Computed values

We ran HISS on CuLi7 (Cmmm) and found that its calculated energy band gap is 0.0 eV.